| Compound | Space group | Functional | Remark | Result |
|---|---|---|---|---|
| tetragonal intermetallic CoPt₈ | I4/mmm, #139 | r²SCAN | - | formation energy per atom -0.08 eV atom⁻¹ |
| BaLaPt8B2 | P6/mmm | r²SCAN | - | electric field gradient Vzz at Ba 17.2 ×10²¹ V/m²; asymmetry parameter of the electric field gradient at Ba 0.00; size of the Ba NMR quadrupolar coupling CQ 98.3 MHz; position of the highest-frequency peak in the barium NQR spectrum 49.2 MHz; electric field gradient Vzz at La 18.3 ×10²¹ V/m²; asymmetry parameter of the electric field gradient at La 0.00 |
| alpha-Na₂PtO₃ | C2/c, #15 | r²SCAN | - | shear modulus μ 60.6 GPa; Young's modulus (Y) 154 GPa; Poisson's ratio ν 0.27; ρ 7.16 g cm⁻³; bulk modulus 108 GPa; elastic anisotropy (universal index) 0.51 |
| hexagonal yttrium ruthenium indium germanide (Y₃RuIn₃Ge₂) | P6̄2m, #189 | r²SCAN | - | N_4d(EF) of Y in states/(eV·Y atom) 0.48; N_4d(EF) of Ru in states/(eV·Ru atom) 0.28; N_5s(EF) of In in states/(eV·In atom) 0.017; N_5p(EF) of In in states/(eV·In atom) 0.13; N_4s(EF) of Ge in states/(eV·Ge atom) 0.005; N_4p(EF) of Ge in states/(eV·Ge atom) 0.077 |
| triclinic Na₂SnGe₂O₆(OH)₂ | P1̄, #2 | r²SCAN | - | band gap pressure coefficient 38.1 meV/GPa; computed band-gap deformation potential dE_g/d ln V -2.37 eV; computed dE_g^dir/d ln V -2.65 eV; bulk modulus 62.3 GPa |
| Ca3YIn4 | P4/mmm | r²SCAN | - | N_3d(EF) of Ca in states/(eV·Ca atom) 0.30; N_4d(EF) of Y in states/(eV·Y atom) 0.94; N_5s(EF) of In in states/(eV·In atom) 0.041; N_5p(EF) of In in states/(eV·In atom) 0.39 |
| hexagonal intermetallic Hf₂VAl₃ | P6₃/mmc, #194 | r²SCAN | - | mean imaginary part of the interband dielectric function from 800 to 2500 nm 37 |
| cubic antiperovskite Sr₃AsN | - | r2SCAN+rVV10 | - | formation energy per atom -1.11 eV atom⁻¹ |
| monoclinic Nb₃Te₄S₂ | C2/m, #12 | r2SCAN+rVV10 | - | density of states at the Fermi level with spin-orbit coupling 0.30 per eV per atom |
| triclinic PtC₆N₄H₁₂Cl₂ | P1̄, #2 | r2SCAN+rVV10 | - | 1s-projected electron count per H site in the occupied bands 0.6; band center ε_1s − E_VBM of occupied H states -5.44 eV; 3p-projected electron count per Cl site in the occupied bands 5.5; band center ε_3p − E_VBM of occupied Cl states -2.19 eV |
| monoclinic Rb₂VSeS₂ | C2/m, #12 | r2SCAN+SOC | - | r2SCAN Eg w/ SOC 0.85 eV |
| rhombohedral intermetallic Ca₃PdAg₈ | R3m, #160 | r²SCAN | - | formation energy per atom -0.22 eV atom⁻¹ |
| NbCd3 | Pm-3m | r²SCAN | - | real permittivity ε′ at 633 nm 8.2; imaginary part of the relative permittivity at 633 nm 12 |
| rhombohedral potassium titanium molybdenum oxide (K₂TiMo₃O₁₂) | R3̄m, #166 | r²SCAN | - | average net Bader charge per K atom 0.93 e; average net Bader charge per Ti atom 2.39 e; average net Bader charge per Mo atom 2.92 e; average net Bader charge per O atom -1.08 e |
| tetragonal silver bismuth fluoride (Ag₅BiF₈) | I4̄m2, #119 | r²SCAN | - | B0 80 GPa |
| AsSeCl | P21/c | r2SCAN+rVV10 shifted to the HSE06 gap | - | real part of the refractive index at 589 nm with the electric field 5° off the a axis 2.58; refractive index at 589 nm nearly normal to the ab plane 2.82; nb(589 nm) 2.99 |
| tetragonal Ni₇AlSb₂P₂ | I4/mmm, #139 | r²SCAN | - | formation energy per atom -0.37 eV atom⁻¹ |
| LaCuSn | P63/mmc | r²SCAN | - | Im ε_inter at ħω = 3 eV 12; Im ε_inter at ħω = 5 eV 11 |
| Y6P3SeS2 | C2/m | r²SCAN | - | V/N 22.5 Å3/atom |
| La2O2(SO4) | C2/c | r²SCAN | - | Bader volume averaged over La sites 18.5 Å^3; Bader volume averaged over S sites 3.4 Å^3; Bader volume averaged over O sites 13.9 Å^3 |
| monoclinic cesium neptunium fluoride (Cs₃NpF₆) | C2/m, #12 | r2SCAN+U | - | magnetization 0.18 T |
| monoclinic lithium copper hydride (Li₂CuH₃) | C2/c, #15 | r2SCAN+SOC | - | spin splitting ΔEVB 0.00 meV; valence-band spin-splitting strength αv 0.00 eV Å; CB spin splitting 0.00 meV; k-linear conduction-band spin-splitting coefficient 0.00 eV Å |
| Gd5Ru19P12 | P-62m | r²SCAN | - | elastic stiffness constant C11 340 GPa; elastic stiffness constant C12 191 GPa; elastic stiffness constant C13 153 GPa; elastic stiffness constant C33 317 GPa; elastic stiffness constant C44 123 GPa |
| triclinic AgSBr₃ | P1̄, #2 | HSE06 | - | size of the largest magnetic moment inside any sulfur atomic sphere 0.20 μ_B |
| trigonal sodium thallium rhenium fluoride (NaTlReF₆) | P3̄1c, #163 | r²SCAN | - | Bader volume averaged over Na sites 8.4 Å^3; Bader volume averaged over Tl sites 32.5 Å^3; Bader volume averaged over Re sites 11.8 Å^3; Bader volume averaged over F sites 17.0 Å^3 |
| hexagonal Mn₂SbAs | P6̄m2, #187 | r²SCAN | - | Im ε_inter at ħω = 0.5 eV 97; Im ε_inter at ħω = 0.75 eV 63; Im ε_inter at ħω = 1 eV 29; Im ε_inter at ħω = 1.25 eV 20; Im ε_inter at ħω = 1.5 eV 17; Im ε_inter at ħω = 2 eV 12 |
| tetragonal intermetallic Ti₂RhGa | P4/mmm, #123 | r²SCAN | - | Bader volume averaged over Ti sites 10.8 Å^3; Bader volume averaged over Rh sites 21.4 Å^3; Bader volume averaged over Ga sites 17.6 Å^3 |
| tetragonal zinc beryllium oxide (Zn₃BeO₄) | I4̄2m, #121 | r2SCAN shifted to the HSE06 gap | - | static refractive index n(0) 1.88; optical dielectric constant 3.53; index of refraction at 589 nm 1.92; static electronic birefringence 0.000; birefringence Δn at 589 nm 0.001; Abbe value 24 |
| trigonal sodium barium molybdenum fluoride (NaBaMoF₆) | P312, #149 | r2SCAN+U | - | conduction-band effective mass parallel to the ab plane 0.57 m0; electron m* (∥ c) 0.58 m0 |
| tetragonal intermetallic Ti₄NbCo | P4/mmm, #123 | r²SCAN | metallic, and in good metals electrons carry most of the heat | B/G 3.18; longitudinal sound velocity 5.66 km/s; sound velocity vT (shear mode) 2.67 km/s; average elastic wave velocity vm 3.00 km/s; T_Debye 354 K; glass limit of κ_lat 0.96 W/m-K |
| hexagonal intermetallic PuOs₂ | P6₃/mmc, #194 | r²SCAN | - | Im ε_inter at ħω = 0.5 eV 70; Im ε_inter at ħω = 0.75 eV 67; Im ε_inter at ħω = 1 eV 65; Im ε_inter at ħω = 1.25 eV 58; Im ε_inter at ħω = 1.5 eV 47; Im ε_inter at ħω = 2 eV 34 |
| monoclinic potassium lithium neptunium sulfide (K₂LiNpS₄) | P2/m, #10 | r2SCAN shifted to the HSE06 gap | - | refractive index at 52° from [001] at a wavelength of 589 nm 2.32; real part of the refractive index at 589 nm with the electric field 35° off the a axis 3.15; nb(589 nm) 4.27 |